DFT results

r2SCAN meta-GGA gives O3Rh2(II) an energy of formation of -0.91 eV/atom. Experiment gives Rh2O3 (phase not stated) a formation enthalpy of -382.39 kJ/mol (298 K).

r2SCAN meta-GGA predicts that ordered HgSe0.5S0.5 (#33) has an energy of formation of -0.22 eV/atom.

HSE06 hybrid DFT gives Bi2O3 (#36) an energy of formation of -1.02 eV/atom. As measured, Bi2O3 (P21/c) has a formation enthalpy of -577 kJ/mol, or -1.196 eV/atom (298 K).

r2SCAN meta-GGA predicts that CrF12Mg3V2 (#2) has an energy of formation of -3.37 eV/atom.

r2SCAN+rVV10 predicts that As4SiSr4 (#218) has an energy of formation of -1.24 eV/atom.

r2SCAN+rVV10 gives O20Sb4Si4SrTl2 (#7) an energy of formation of -2.24 eV/atom.

r2SCAN meta-GGA predicts that HfZrCo2Sb2 (P-4m2) has an energy of formation of -0.73 eV/atom.

r2SCAN meta-GGA gives Fe3Ge6Mn (#116) an energy of formation of 0.11 eV/atom.